1. D019 Ti₃In in P6₃/mmc, No. 194: vdW-DF2 near-Fermi-level density of states (DOS, window half-width ≈ 0.4 eV) 1.301 states/eV per atom
2. W₄Mo₅ intermetallic in I4/mmm, No. 139, vanadium replacing tungsten, 12.5% V-doped: PBEsol near-Fermi-level density of states (DOS, window half-width ≈ 0.4 eV) 0.561 states/eV per atom
3. LaRhAl₅ intermetallic in P4/mmm, No. 123, gallium replacing aluminum (3-fold site), 1 of 20 replaced: r2SCAN near-Fermi-level density of states (DOS, window half-width ≈ 0.4 eV) 0.271 states/eV per atom
4. ErNi₄Cd intermetallic in F4̄3m, No. 216: mBEEF near-Fermi-level density of states (DOS, window half-width ≈ 0.4 eV) 0.968 states/eV per atom, spin polarization near EF -48.61 %, maximum site-projected spin moment 2.602 μB